Simulation summary

Calculations on Br loss from MoO2Br2* to give MoO2Br* and Br* on the Si-terminated (110) facet of Mo3Si already carrying 14.8 H adatoms per nm² (simulation cell of 1.35 nm² in the surface plane) with harmonic transition-state theory on r²SCAN+rVV10//rev-vdW-DF2 (remark: the same calculation in rev-vdW-DF2 missed its lab check on clean surfaces' barriers; the layer rearranges into a higher form than its reference, and a lower one may exist; the barrier may be too high, as the path starts above the reactants' lowest state; may be too fast, as any rise to the separated fragments isn't counted) yield a log10 of the forward rate constant in s⁻¹ (200 °C) of -2.1, a log10 of the forward rate constant in s⁻¹ (300 °C) of 0.6 and a log10 of the forward rate constant in s⁻¹ (400 °C) of 2.4. With harmonic transition-state theory on r²SCAN+rVV10//rev-vdW-DF2, we obtain for the reaction MoCp(CO)2(NO)* → MoCp(CO)2* + NO* on Mo(110) precovered with 6.8 O per nm² (1.75 nm² cell) (remark: the same calculation in rev-vdW-DF2 missed its lab check on clean surfaces' barriers; an adsorbed state may be short-lived; only an estimate, as no saddle converged; may be too fast, as any rise to the separated fragments isn't counted) a log10 of the forward rate constant in s⁻¹ (200 °C) of 3.5, a log10 of the forward rate constant in s⁻¹ (300 °C) of 5.2 and a log10 of the forward rate constant in s⁻¹ (400 °C) of 6.4. Calculations on the reaction Al(CH3)Cl* → Al(CH3)* + Cl* on Rh(100) with harmonic transition-state theory on optB88-vdW//rev-vdW-DF2 (remark: the same calculation in rev-vdW-DF2 missed its lab check on barriers; the path may rise further; only an estimate, as no saddle converged) yield a log10 of the forward rate constant in s⁻¹ (200 °C) of 8.1, a log10 of the forward rate constant in s⁻¹ (300 °C) of 8.8, a log10 of the forward rate constant in s⁻¹ (400 °C) of 9.3 and a log10 of the backward rate constant in s⁻¹ (300 °C, per site at unit coverages) of 4.1. Calculations on bromine transfer from adsorbed SiBr3Cl to the Si-terminated (10-11) surface of hexagonal MoSi2 to form adsorbed SiBr2Cl with harmonic transition-state theory on RPBE//rev-vdW-DF2 (remark: the surface itself rearranges; the reactant is unbound in this method, so this means little) yield a log10 of the forward rate constant in s⁻¹ (200 °C) of 3.4, a log10 of the forward rate constant in s⁻¹ (300 °C) of 5.1 and a log10 of the forward rate constant in s⁻¹ (400 °C) of 6.2.